- Co4PtNi2 (R3m, rhombohedral), (11-20) surface, d_slab = 6.4 Å: LDA (remark: doubtful) near-EF spin polarization -71.09 %